{"compound": "(0001) surface of β-Si3N4 with 6.0 NH2 nm⁻² and 6.0 NH nm⁻²", "system": "etch step (*N)2SiF2 + HF(g) + HF(g) → (*N)SiF3 + *NH + HF(g) (HF breaking the Si-N back bond, with a second HF as the proton's relay; once the site has reacted with 1 HF; the site also has a dative bond to *NH2), 1.50 nm² cell", "method": "RPBE//r²SCAN+rVV10", "remark": "not checked against measurements; a proton is already shared or passed in the adsorbed state", "coadsorption energy of the two molecules before reaction (negative = bound) [eV]": -1.00}